First-principles data

| formula | space group | method | remark | result |
|---|---|---|---|---|
| CuNiY₂ | P2₁/m | r2SCAN | - | reflectivity (450 nm) 53 %; reflectivity (550 nm) 56 %; reflectivity (633 nm) 57 %; reflectivity (650 nm) 56 % |
| YZnSbO | P4/nmm | r2SCAN shifted to the HSE06 gap | - | refractive index at 589 nm (E ⊥ c) 3.94; n (E ∥ c, λ = 589 nm) 3.64 |
| FeIr₉Sc₂ | P4/mmm | r2SCAN | - | plasma energy 4.16 eV; rms Fermi velocity ⟨v_F²⟩^(1/2) 3.40 ×10⁵ m/s; interconnect figure of merit ρλ 11.0 ×10⁻¹⁶ Ω m²; smallest intraband plasma frequency 3.74 eV; largest intraband plasma frequency 4.36 eV; best-axis ρλ 9.95 ×10⁻¹⁶ Ω m² |
| AsBiSn₂ | R3̄m | r2SCAN+rVV10 | metallic, and in good metals electrons carry most of the heat | ratio of bulk to shear moduli (K/G) 2.55; speed of longitudinal sound waves 3.45 km s⁻¹; shear-wave speed cs 1.75 km s⁻¹; average elastic wave velocity vm 1.96 km s⁻¹; characteristic Debye temperature Θ 195 K; minimum lattice contribution to the thermal conductivity 0.43 W m-1 K-1 |
| Mn₃Ni₂O₂₄P₆V | P1 | r2SCAN+U | - | modulus of rigidity (G) 50.6 GPa; elastic modulus 136 GPa; Poisson's ratio σ 0.34; ρ 3.56 g/cm^3; hydrostatic bulk modulus 143 GPa; elastic anisotropy index Aᵁ 1.1 |
| LaRh2PtB | P4/mmm | r2SCAN | - | mean Bader charge on lanthanum atoms 1.57 e; mean Bader charge on rhodium atoms -0.40 e; mean Bader charge on platinum atoms -0.75 e; mean Bader charge on boron atoms -0.01 e |
| AlAs₂Ni₅ | Immm | r2SCAN | - | resistivity–mean free path product along the worst axis 17.4 ×10⁻¹⁶ Ω m² |
| C₁₀H₆AgNO₂ | C2/c | r2SCAN+rVV10 shifted to the HSE06 gap | - | principal refractive index at 589 nm (52° from a) 1.63; b-axis refractive index at 589 nm 2.01; RI at 589 nm (36° from the c axis) 2.25 |
| BaC₂Ni | Amm2 | r2SCAN | - | 5p-projected electron count per Ba site in the occupied bands 6.0; occupied Ba 5p band center relative to the valence band maximum -13.38 eV; 3d-projected electron count per Ni site in the occupied bands 8.8; occupied Ni 3d band center relative to the valence band maximum -1.71 eV; 2p-projected electron count per C site in the occupied bands 3.4; occupied C 2p band center relative to the valence band maximum -4.60 eV |
| GaPd₂SbZr₂ | I4̄2d | r2SCAN shifted to the HSE06 gap | - | refractive index at 589 nm (E ⊥ c) 4.85; n (E ∥ c, λ = 589 nm) 5.34 |
| V8Zn2C3N3 | P-3m1 | r2SCAN | - | vanadium 3d density of states at the Fermi energy per eV per vanadium atom 0.69; zinc 3d density of states at the Fermi energy per eV per zinc atom 0.010; carbon 2p density of states at the Fermi energy per eV per carbon atom 0.031; nitrogen 2p density of states at the Fermi energy per eV per nitrogen atom 0.075 |
| Bi₁₂Ni₄Sr | Im3̄ | r2SCAN+rVV10 | - | compression modulus 70 GPa |
| Fe4Co3 | R-3m | r2SCAN | - | volume 11.4 Å^3/atom |
| Ga₄La₅Mg₄ | I4/m | r2SCAN | elastically unstable | ρ 5.13 g/cm^3 |
| CaPt8P2 | C2/m | r2SCAN | - | interband imaginary permittivity ε″ at 0.5 eV 83; interband imaginary permittivity ε″ at 0.75 eV 52; interband imaginary permittivity ε″ at 1 eV 41; interband imaginary permittivity ε″ at 1.25 eV 33; interband imaginary permittivity ε″ at 1.5 eV 28; interband imaginary permittivity ε″ at 2 eV 19 |
| MnSe₄Te | C2/m | r2SCAN+rVV10 | - | 3d-projected electron count per Mn site in the occupied bands 5.3; Mn 3d-band center vs. EF (occupied states) -3.53 eV; 5s-projected electron count per Te site in the occupied bands 1.9; Te 5s-band center vs. EF (occupied states) -11.84 eV; 5p-projected electron count per Te site in the occupied bands 3.2; 4p-projected electron count per Se site in the occupied bands 4.5 |